Computed values

K3RuO3 (Cmcm)
functional: DFT (r2SCAN)
crystallographic density Dx: 3.20 g cm⁻³
cohesive energy: 3.84 eV per atom

MnAlSi (P4/nmm)
functional: DFT-PBE
crystallographic density Dx: 4.97 g cm⁻³
cohesive energy: 4.36 eV per atom

AgB5S8 (P-42m)
functional: DFT (r2SCAN)
crystallographic density Dx: 3.26 g cm⁻³
cohesive energy: 4.43 eV per atom

PdSn2 (I4/mcm)
functional: DFT (r2SCAN)
crystallographic density Dx: 9.04 g cm⁻³
energy relative to the most stable decomposition products: 71 meV atom⁻¹
cohesive energy: 3.81 eV per atom
density of states at the Fermi energy: 0.41 per eV per atom